Computed values

| formula | space group | system | functional | mean phonon Γ/ω at 300 K (r2SCAN+U BTE) [%] | κC/(κP + κC) at T = 300 K (r2SCAN+U phonon BTE) [%] |
|---|---|---|---|---|---|
| NiPd(BO3)2 | R-3 | temperature: 300 | Boltzmann equation in r2SCAN+U | 0.80 | 0.84 |